Calculated properties

AlTi3N2 MAX phase, without spin polarization by DFT-r2SCAN -> E_f -1.51 eV/atom
La5Cu6 (Cmmm) by DFT-r2SCAN -> E_f -0.15 eV/atom
Y10Sn4C3 (I4/mmm) by DFT-r2SCAN -> E_f -0.81 eV/atom
In3TeS3 (I-43m) by DFT-r2SCAN -> E_f -0.61 eV/atom
TlBi3O4Cl2 (P4/mmm) by r2SCAN+rVV10 -> E_f -1.38 eV/atom
silicon disulfide (P21/c) by r2SCAN+rVV10 -> E_f -0.75 eV/atom [experimental value: SiS2 (Ibam): formation enthalpy = -250.6 kJ/mol (298 K)]
Ti2AsTe2 (R-3m) by DFT-r2SCAN -> E_f -0.92 eV/atom
Y2GaSe (Cmcm) by DFT-r2SCAN -> E_f -1.44 eV/atom
Ag2CdSiSe2S2 (Pc) by DFT-r2SCAN -> E_f -0.52 eV/atom
Sr2InAl3 (Cm) by DFT-r2SCAN -> E_f -0.37 eV/atom
Sc5SnTe5 (C2/m) by r2SCAN+rVV10 -> E_f -1.29 eV/atom
KSbS2 (C2/c) by DFT-r2SCAN -> E_f -0.87 eV/atom
Ca3In2As4 (Pnnm) by r2SCAN+rVV10 -> E_f -1.04 eV/atom
Hf3Bi2Sb (Cmcm) by r2SCAN+rVV10 -> E_f -0.42 eV/atom
Zr8C4O3 (C2/m) by DFT-r2SCAN -> E_f -1.72 eV/atom
Ba7PtAl16O32 (P1) by r2SCAN0 -> E_f -3.23 eV/atom
Rb3PbNb4(PO4)8 (Cm) by DFT-HSE06 -> E_f -2.46 eV/atom
indium arsenate (Pbcn) by DFT-r2SCAN -> E_f -1.60 eV/atom [experimental value: InAsO4 (phase not stated): formation enthalpy = -233.8 kcal/mol, or -1.69 eV/atom (298 K)]
Ca3MgO (Pm-3m) by DFT-r2SCAN -> E_f -1.24 eV/atom
Ba8Sr7RuO2(O2)15 (P1) by DFT-r2SCAN -> E_f -1.96 eV/atom
Cu2CdGeTeSe3 (Cm) by DFT-HSE06 -> E_f -0.42 eV/atom
LaRh5Si2 (Immm) by DFT-r2SCAN -> E_f -0.84 eV/atom
lanthanum tritelluride (Cmcm) by r2SCAN+rVV10 -> E_f -1.25 eV/atom
anti-CdI2-type dititanium oxide by DFT-r2SCAN -> E_f -1.98 eV/atom